| Formula | Case | Theory | Remark | Result |
|---|---|---|---|---|
| clean (0001) surface of ruthenium | C atom (in C8H8O2Ru; bonded to O and Ru, and to 3 Ru of the surface; one of 2 alike) of reacted tricarbonyl(1,3-cyclohexadiene)ruthenium (split into C8H8O2Ru (on Ru) and CO (on Ru)), adsorbed at an areal density of 0.99/nm² | PBEsol ΔSCF on r²SCAN+rVV10 geometries | its lab check passed, but had no case like this; other products may be lower | binding energy Eb of the carbon 1s level with respect to the Fermi energy after calibration to one experimental line 285.44 eV |
| OH-terminated amorphous InGaZnO4 (6.9 OH nm⁻²) | C atom (in CH4AlO; bonded to 3 H and Al) of the adsorbed product of the step O-AlMe2* + H2O → O-AlMe(OH)* + CH4 (earlier: AlMe3 monomer binds at O-H and loses Me as CH4), adsorbed at an areal density of 0.86/nm² | r²SCAN ΔSCF on r²SCAN+rVV10 geometries | its lab check passed, but had no case like this; one small patch, and a learned potential made the glass; the surface is metastable, as it has a lower form; the product may have lower forms | C 1s binding energy (referenced to the vacuum level of the adsorbate-free surface, calibrated to one measured line) 287.80 eV |
| Ir(111), with a quarter layer of O in fcc hollows (2×2) | C atom (bonded to 3 H and C; one of 2 alike) of intact adsorbed acetylacetone (enol), coverage 0.98 per nm² | r²SCAN ΔSCF on r²SCAN+rVV10 geometries | its lab check passed, but had no case like this; a bond of the surface opens | binding energy Eb of the carbon 1s level with respect to the Fermi energy after calibration to one experimental line 284.11 eV |
| H–Si(100)(2×1) with one Si–H bond per dimer atom | C atom (in C13H17HfO; bonded to 3 C and Hf; one of 2 alike) of the adsorbed product of the step Si-H* + Hf(MeCp)2Me(OMe) → Si-Hf(MeCp)2(OMe)* + CH4, adsorbed at an areal density of 0.85/nm² | PBEsol ΔSCF on r²SCAN+rVV10 geometries | its lab check passed, but had no case like this; the product may have lower forms | C 1s binding energy (referenced to the vacuum level of the adsorbate-free surface, calibrated to one measured line) 289.79 eV |
| clean (110) surface of molybdenum | C atom (bonded to H and 2 N, and to 2 Mo of the surface) of intact adsorbed 1,2,4-triazole, adsorbed at an areal density of 0.89/nm² | RPBE ΔSCF on r²SCAN+rVV10 geometries | its lab check passed, but had no case like this | binding energy Eb of the carbon 1s level with respect to the Fermi energy after calibration to one experimental line 285.83 eV |
| (101) face of alpha-cristobalite SiO2 with 2.4 O-bound trimethylsilyl groups and 2.4 OH groups per square nanometre | C atom (in C6H10; bonded to 3 H and C; one of 2 alike) of reacted 3-hexyne (turned into C7H13 (with CH3 from the slab, on Si)), adsorbed at an areal density of 0.61/nm² | PBEsol ΔSCF on r²SCAN+rVV10 geometries | its lab check passed, but had no case like this; one of several forms of this termination; other products may be lower | C 1s binding energy (referenced to the vacuum level of the adsorbate-free surface, calibrated to one measured line) 289.11 eV |
| clean α-Al2O3(0001) slab | C atom (in CH3; bonded to 3 H, and to Al of the surface; one of 2 alike) of reacted GaMe3 (split into CH3Ga (on O) and 2 × CH3 (on Al)), adsorbed at an areal density of 0.73/nm² | PBEsol ΔSCF on r²SCAN+rVV10 geometries | its lab check passed, but had no case like this; other products may be lower | C 1s binding energy (referenced to the vacuum level of the adsorbate-free surface, calibrated to one measured line) 287.97 eV |
| clean (110) surface of tungsten | C atom (in C5H16NSi2; bonded to 3 H and Si; one of 5 alike) of reacted SiMe3(NHSiMe3) (split into C5H16NSi2 (on W) and CH3 (on W)), adsorbed at an areal density of 0.88/nm² | r²SCAN ΔSCF on r²SCAN+rVV10 geometries | its lab check passed, but had no case like this; other products may be lower | binding energy Eb of the carbon 1s level with respect to the Fermi energy after calibration to one experimental line 283.89 eV |
| bare monoclinic HfO2(-111) | C atom (bonded to 3 H and C; 2.3 Å above the adsorbate-free surface's top heavy atom) of intact adsorbed AlEt3, coverage 0.76 per nm² | PBEsol ΔSCF on r²SCAN+rVV10 geometries | its lab check passed, but had no case like this | C 1s binding energy (referenced to the vacuum level of the adsorbate-free surface, calibrated to one measured line) 289.31 eV |
| bare RuAl(110) | C atom (in C10H9Co2O4; bonded to C and 2 Co, and to 2 Ru of the surface) of reacted dicobalt hexacarbonyl tert-butylacetylene (split into C10H9Co2O4 (on Al and Ru), 2 × CO (on Ru) and H (on Ru)), coverage 1.00 per nm² | PBEsol ΔSCF on r²SCAN+rVV10 geometries | its lab check passed, but had no case like this; other products may be lower | binding energy Eb of the carbon 1s level with respect to the Fermi energy after calibration to one experimental line 284.32 eV |
| bare NiAl(110) | C atom (bonded to O and S, and to 2 Ni of the surface) of intact adsorbed COS, coverage 1.08 per nm² | RPBE ΔSCF on r²SCAN+rVV10 geometries | its lab check passed, but had no case like this; at best metastable, as a reacted form is lower | binding energy Eb of the carbon 1s level with respect to the Fermi energy after calibration to one experimental line 285.45 eV |
| gaseous toluene | C atom (bonded to H and 2 C; the highest in binding energy of 3 such; one of 2 alike), isolated molecular species | r²SCAN ΔSCF on r²SCAN+rVV10 geometries | - | vacuum-referenced C 1s core-level binding energy calibrated against one experimental peak 290.15 eV; EB(C 1s) − EB(C 1s of C bonded to 4 H in gas-phase CH4) -0.69 eV; initial-state C 1s chemical shift referenced to C bonded to 4 H atoms in the free CH4 molecule 0.65 eV; core-hole screening part of the C 1s CLS relative to C coordinated to 4 H in an isolated CH4 molecule -1.34 eV |